First-principles data

r2SCAN+rVV10 predicts that the etch step CH2F2(g) → CH2F (on 1 Sb) + F (on 1 Ga) (CH2F2 breaking its C-F bond) on pristine GaSb(110) (supercell cross-section 1.58 nm²) (remark: charges from the smooth valence density) has an atoms-in-molecules charge on the reacting gallium atom in the transition structure of 0.64 e, an atoms-in-molecules charge on the reacting carbon atom in the transition structure of 0.71 e and an atoms-in-molecules charge on the reacting fluorine atom in the transition structure of -0.68 e.